Simulation summary

Formula, System, Theory, Remark, Result
"C dangling bond (backed by three Si, a C adatom on the hollow site) near the interface of SiO2 on the polar faces of 4H-SiC (model 4)", "0.4 Å into a-SiO₂ from interface 1, SiO₂/4H-SiC(0001) (Si face)", HSE06, one site in one model; this method missed its lab check, "Hubbard U of the defect level, U_eff, with q = 0 as the middle charge state 1.93 eV"
F atom loss from gaseous MoF(OH) to form Mo(OH), -, ωB97M-V//ωB97X-D3(BJ), not checked against measurements, energy required to break the bond at T = 0 K 5.41 eV
"SiCl₂CH₃(ads) on HfSi(210) (Si-term., b < c < a)", -, RPBE//rev-vdW-DF2, the same calculation in rev-vdW-DF2 missed its lab check, "energy of formation from CH₄(g), SiH₄(g), HCl(g) and H₂(g) -1.85 eV"
amorphous In-Ga-Zn oxide (In:Ga:Zn = 2:2:1), "O atom (of a hydroxyl; neighbours Zn at 1.99 Å (which has 4 O), In at 2.17 Å (5 O), In at 2.59 Å (6 O); H at 1.010 Å; 1.01 Å from the defect) at interstitial H (charge +1; as a hydroxyl; nearest metals Zn at 2.4 Å, In at 2.6 Å, In at 2.7 Å, Zn at 2.8 Å and Ga at 2.9 Å)", HSE06 ΔSCF on r²SCAN geometries, "a learned potential made the glass; without the cell's charged background, about 0.2 eV higher per unit of positive charge", XPS chemical shift ΔE_b of the O 1s level relative to its mean in the defect-free film 0.83 eV